Calculated properties

formula, space group, system, theory, remark, result
rutile (TiO2), -, "Rh_Ti defect, 0 charge state, S = 1/2, approximate C2h symmetry", DD-PBE0 on HSE06 geometries, -, total spin population on the O atoms 0.40 electrons; total spin population on the Rh atoms 0.61 electrons; total spin population on the Ti atoms -0.01 electrons
wurtzite ZnO, -, "Pt_Zn defect, Q = -1, S = 1/2, point group ~Cs", r²SCAN on HSE06 geometries, -, total spin population on the O atoms 0.34 electrons; total spin population on the Pt atoms 0.57 electrons; total spin population on the Zn atoms 0.09 electrons
alpha-quartz SiO2, P3221, "Os on Si's site, charge -1, spin 3/2, about C2 symmetry", DD-PBE0 on HSE06 geometries, -, total spin population on the O atoms 0.65 electrons; total spin population on the Os atoms 2.34 electrons; total spin population on the Si atoms 0.01 electrons
rutile SnO2, -, "Pd_Sn defect, +1 charge state, S = 1/2, near-C2v symmetry", hybrid DFT (HSE06), -, total spin population on the O atoms 0.87 electrons; total spin population on the Pd atoms 0.14 electrons; total spin population on the Sn atoms -0.01 electrons
monoclinic ZrO2, P2_1/c, "Ti_Zr–Y_Zr center, q = 0, S = 1/2, approximately C1 symmetry", r²SCAN on HSE06 geometries, "a lower, rearranged state exists", total spin population on the O atoms 1.05 electrons; total spin population on the Ti atoms -0.02 electrons; total spin population on the Y atoms 0.00 electrons; total spin population on the Zr atoms -0.03 electrons
antiferrodistortive SrTiO3, -, "Ru_Ti defect, q = +1, S = 3/2, approximately C1 symmetry", PBEsol on HSE06 geometries, some of the distortion may be the host's own, total spin population on the O atoms 1.14 electrons; total spin population on the Ru atoms 1.73 electrons; total spin population on the Sr atoms 0.04 electrons; total spin population on the Ti atoms 0.10 electrons
ZrSiO4, I4_1/amd, "P_Si defect, q = -2, S = 1/2, approximately C1 symmetry", PBEsol on HSE06 geometries, this charge is never the stable one, total spin population on the O atoms 0.37 electrons; total spin population on the P atoms 0.42 electrons; total spin population on the Si atoms 0.04 electrons; total spin population on the Zr atoms 0.17 electrons